gaseous NbOBr⁻, quartet, anion of: bromooxoniobium by PBE0-D3(BJ)//ωB97X-D3(BJ) (remark: the doublet is spin-contaminated, so the true gap may differ much) → relative electronic energy of the doublet state (quartet = 0) 0.40 eV
gaseous ReF4, name: rhenium tetrafluoride by B2GP-PLYP-D3(BJ)//ωB97X-D3(BJ) (remark: the doublet is spin-contaminated, so the true gap may differ much) → relative electronic energy of the doublet state (quartet = 0) 0.32 eV
gaseous RhO(OH)⁻, quartet, anion of: hydroxooxorhodium by r2SCAN-D4//ωB97X-D3(BJ) (remark: the doublet is spin-contaminated, so the true gap may differ much) → relative electronic energy of the doublet state (quartet = 0) 0.14 eV
gaseous NiOI, name: iodooxonickel by B2GP-PLYP-D3(BJ)//ωB97X-D3(BJ) (remark: the doublet is spin-contaminated, so the true gap may differ much) → relative electronic energy of the doublet state (quartet = 0) 0.14 eV
gaseous W(PF3)2⁺, quartet, cation of: bis(trifluorophosphine)tungsten by ωB97M-V//ωB97X-D3(BJ) (remark: the doublet is spin-contaminated, so the true gap may differ much; a ground state's spin is unsure) → relative electronic energy of the doublet state (quartet = 0) 0.57 eV
gaseous Nb(NMe2)⁺, quartet, cation of: (dimethylamido)niobium by B2GP-PLYP-D3(BJ)//ωB97X-D3(BJ) (remark: the doublet is spin-contaminated, so the true gap may differ much) → relative electronic energy of the doublet state (quartet = 0) 0.53 eV
gaseous WCl(NH2)⁺, quartet, cation of: amidochlorotungsten by B2GP-PLYP-D3(BJ)//ωB97X-D3(BJ) (remark: the doublet is spin-contaminated, so the true gap may differ much) → relative electronic energy of the doublet state (quartet = 0) 0.54 eV
gaseous NbBr3⁻, quartet, anion of: niobium tribromide by r2SCAN-D4//ωB97X-D3(BJ) (remark: the doublet is spin-contaminated, so the true gap may differ much) → relative electronic energy of the doublet state (quartet = 0) 0.48 eV
gaseous CoOF⁺, quartet, cation of: fluorooxocobalt by ωB97M-V//ωB97X-D3(BJ) (remark: the doublet is spin-contaminated, so the true gap may differ much; a ground state's spin is unsure; spin-contaminated) → relative electronic energy of the doublet state (quartet = 0) 0.05 eV
gaseous PtF2⁺, quartet, cation of: platinum difluoride by PBE0-D3(BJ)//ωB97X-D3(BJ) (remark: the doublet is spin-contaminated, so the true gap may differ much) → relative electronic energy of the doublet state (quartet = 0) 0.30 eV
gaseous MoCl3Br⁻, quartet, anion of: bromotrichloromolybdenum by ωB97M-V//ωB97X-D3(BJ) (remark: the doublet is spin-contaminated, so the true gap may differ much) → relative electronic energy of the doublet state (quartet = 0) 0.43 eV
gaseous ZrBr, name: zirconium monobromide by ωB97M-V//ωB97X-D3(BJ) (remark: the doublet is spin-contaminated, so the true gap may differ much; a ground state's spin is unsure) → relative electronic energy of the doublet state (quartet = 0) 0.05 eV